Task: estimate the r²SCAN result for Sr2ZnSbO6 [I4/m].
Answer: reflectance (450 nm) 4 %, reflectance (550 nm) 2 %, reflectance (633 nm) 2 % and reflectance (650 nm) 4 %

Task: estimate the r²SCAN result for orthorhombic Nb2P5 [Pnma].
Answer: reflectance (450 nm) 45 %, reflectance (550 nm) 45 %, reflectance (633 nm) 45 % and reflectance (650 nm) 45 %

Task: estimate the r²SCAN result for tetragonal CaMg2Ga2 [I4/mmm].
Answer: reflectance (450 nm) 43 %, reflectance (550 nm) 63 %, reflectance (633 nm) 71 % and reflectance (650 nm) 71 %

Task: estimate the r²SCAN result for hexagonal Zr4AuSnC2 [P-6m2].
Answer: reflectance (450 nm) 46 %, reflectance (550 nm) 51 %, reflectance (633 nm) 44 % and reflectance (650 nm) 43 %

Q: What does r²SCAN give for monoclinic SrPt2Sb2 [C2/m]?
A: The reflectance (450 nm) is 40 %, the reflectance (550 nm) is 50 %, the reflectance (633 nm) is 52 % and the reflectance (650 nm) is 51 %.

Task: estimate the r²SCAN result for orthorhombic Ba2PtRhN2 [Pmmm].
Answer: reflectance (450 nm) 36 %, reflectance (550 nm) 29 %, reflectance (633 nm) 44 % and reflectance (650 nm) 46 %

Task: estimate the r²SCAN result for rhombohedral Mg4CuAu2 [R-3m].
Answer: reflectance (450 nm) 71 %, reflectance (550 nm) 66 %, reflectance (633 nm) 73 % and reflectance (650 nm) 75 %

Task: estimate the r²SCAN result for orthorhombic Sc4ZnS2 [Cmcm].
Answer: reflectance (450 nm) 38 %, reflectance (550 nm) 45 %, reflectance (633 nm) 49 % and reflectance (650 nm) 49 %

Q: What does r²SCAN give for trigonal HfZrCS [P-3m1]?
A: The reflectance (450 nm) is 40 %, the reflectance (550 nm) is 45 %, the reflectance (633 nm) is 50 % and the reflectance (650 nm) is 53 %.

Q: What does r²SCAN give for Ti4CuN2 [Cmcm]?
A: The reflectance (450 nm) is 46 %, the reflectance (550 nm) is 51 %, the reflectance (633 nm) is 54 % and the reflectance (650 nm) is 54 %.

Q: What does r²SCAN give for tetragonal SrAg6Ga2 [P4/mmm]?
A: The reflectance (450 nm) is 68 %, the reflectance (550 nm) is 74 %, the reflectance (633 nm) is 76 % and the reflectance (650 nm) is 76 %.

Q: What does r²SCAN give for orthorhombic CaSc3S4 [Cmmm]?
A: The reflectance (450 nm) is 4 %, the reflectance (550 nm) is 40 %, the reflectance (633 nm) is 64 % and the reflectance (650 nm) is 68 %.

Task: estimate the r²SCAN result for orthorhombic TaGaAl [Cmcm].
Answer: reflectance (450 nm) 46 %, reflectance (550 nm) 45 %, reflectance (633 nm) 47 % and reflectance (650 nm) 48 %

Q: What does r²SCAN+rVV10 give for rhombohedral Y8Ga3Te4S [R-3m]?
A: The reflectance (450 nm) is 33 %, the reflectance (550 nm) is 31 %, the reflectance (633 nm) is 34 % and the reflectance (650 nm) is 35 %.

Q: What does r²SCAN give for orthorhombic ScHfCu6 [Pmm2]?
A: The reflectance (450 nm) is 48 %, the reflectance (550 nm) is 50 %, the reflectance (633 nm) is 54 % and the reflectance (650 nm) is 55 %.

Task: estimate the r²SCAN result for monoclinic YMg3Rh [P21/m].
Answer: reflectance (450 nm) 54 %, reflectance (550 nm) 60 %, reflectance (633 nm) 63 % and reflectance (650 nm) 64 %

Q: What does r²SCAN+U+rVV10 give for Fr2VI6 [R-3m]?
A: The reflectance (450 nm) is 16 %, the reflectance (550 nm) is 14 %, the reflectance (633 nm) is 10 % and the reflectance (650 nm) is 10 %.

Task: estimate the r²SCAN+rVV10 result for tetragonal LaAuSb2 [I4/mmm].
Answer: reflectance (450 nm) 57 %, reflectance (550 nm) 57 %, reflectance (633 nm) 53 % and reflectance (650 nm) 52 %

Q: What does r²SCAN give for cubic ordered W0.25Mo0.75 [Fm-3m]?
A: The reflectance (450 nm) is 60 %, the reflectance (550 nm) is 56 %, the reflectance (633 nm) is 59 % and the reflectance (650 nm) is 60 %.

Q: What does r²SCAN give for tetragonal CaPd9Bi2 [P4/mmm]?
A: The reflectance (450 nm) is 61 %, the reflectance (550 nm) is 64 %, the reflectance (633 nm) is 62 % and the reflectance (650 nm) is 62 %.

Task: estimate the r²SCAN result for B1 scandium monoselenide.
Answer: reflectance (450 nm) 5 %, reflectance (550 nm) 46 %, reflectance (633 nm) 64 % and reflectance (650 nm) 67 %

Task: estimate the r²SCAN result for monoclinic ScAu8Ga2 [C2/m].
Answer: reflectance (450 nm) 65 %, reflectance (550 nm) 66 %, reflectance (633 nm) 66 % and reflectance (650 nm) 66 %

Task: estimate the r²SCAN result for tetragonal SrLa2SnC [P4/mmm].
Answer: reflectance (450 nm) 47 %, reflectance (550 nm) 41 %, reflectance (633 nm) 40 % and reflectance (650 nm) 40 %

Task: estimate the r²SCAN result for tetragonal NdNi2Ge2 [I4/mmm].
Answer: reflectance (450 nm) 40 %, reflectance (550 nm) 37 %, reflectance (633 nm) 37 % and reflectance (650 nm) 39 %